Crystal & Space group & System & Method & Remark & E$_{vac}$ − E$_{CBM}$ [eV] \\
\hline
Pb$_{6}$Se$_{5}$Te (010) surface & #12 & 19.6 Å thick & r2SCAN & - & 4.02 \\
germanous oxide & #31 & two-dimensional structure, 2-layer-thick film & rVV10 & - & 3.16 \\
LuHCl & - & C-for-H substitution in a sheet, on 1 of 8 sublattice sites & HSE12 & doubtful: the run may have ended in a false, metastable or unconverged electronic or spin state & 3.49 \\
Pt$_{3}$VS$_{2}$Se$_{6}$ & - & Rh-for-Pt substitution (site 3 of 3) in a sheet, doped with 11.1% rhodium & PBEsol & - & 5.04 \\
InCa$_{3}$N$_{3}$ (0001) surface & #176 & 5.0 Å thick & r2SCAN+SOC & - & 2.69 \\
SrPtO3 & R-3 & (11-20) surface, 11.1 Å film & MS1 & - & 3.44 \\
Pb2RuBiO6 & P21/c & (001) surface, 8.3 Å film & r2SCAN & not the ground state & 3.97 \\
Sn$_{5}$SrTe$_{6}$ (010) surface & #12 & 20.2 Å thick & SG4 & - & 4.28 \\
Cs2LaAgI6 & - & (10-10) film, about 7 Å thick & PBEsol & - & 2.44 \\
Cr2Se2ClI & Pmm2 & sheet, 1 layer & HSEsol & doubtful & 5.77 \\
InYI$_{6}$ & - & neutral Y monovacancy in a sheet, periodic cell with 32 atoms & r2SCAN & - & 5.70 \\
SnZrSe$_{4}$ & #31 & two-dimensional structure, 1 monolayer & HSE06+D3(BJ) & doubtful & 5.94 \\
ordered Ge$_{0.75}$Si$_{0.25}$ (110) surface & #122 & H-passivated thin film, t = 15.9 Å & HISS & - & 3.17 \\
Al$_{2}$BP$_{2}$As (100) surface & #119 & 3.6 Å thick & r2SCAN+D4+SOC & - & 3.40 \\
GeTe2 & C2/c & (001) surface, 14.4 Å film & AM05 & - & 4.71 \\
SnPb$_{3}$S$_{3}$Se (11$\bar{2}$0) surface & #160 & 6.3 Å thick & r2SCAN & doubtful: the cell's symmetry or starting geometry may have kept it from a lower structure & 3.79 \\
Zn$_{2}$Ge$_{3}$O$_{8}$ & - & (100)-oriented slab, slab thickness of about 10 Å, indexed in the ordered cell, Zn atoms nearest the surface replaced with Cd & HSE12s & - & 2.28 \\
Zn$_{4}$CdMgO$_{6}$ (100) surface & #12 & 19.5 Å thick & WC & - & 4.49 \\
Zn$_{3}$Hg$_{2}$Se$_{3}$Te$_{2}$ (11$\bar{2}$0) surface & #160 & 4.2 Å thick & AM05 & - & 3.26 \\
Ga$_{4}$BAs$_{3}$Sb$_{2}$ (11$\bar{2}$0) surface & #160 & 8.0 Å thick & r2SCAN & - & 4.18 \\
cesium tetrahydridoborate (001) surface & #216 & 3.6 Å thick & HLE17 & - & 1.29 \\
SnV$_{2}$ZrSe$_{8}$ & #5 & two-dimensional structure, 2-layer-thick film & rMS-RPBEl & - & 5.37 \\
Nb$_{3}$TeCl$_{7}$ & - & two-dimensional structure & r2SCAN & doubtful & 4.71 \\
HgSbTeI (010) surface & #8 & 8.5 Å thick & revTPSS & - & 4.02 \\